Calculated properties

Compound	Space group	Functional	Calculated smallest direct gap [eV]
Sc2AlN3	Immm	evGW@r2SCAN	3.253
BNbO4	F-43m	BLYP	4.508
LaSeCl	Pmmn	LDA+SOC	2.164
Sn2F3Br	Cmcm	PBEsol+D3	2.724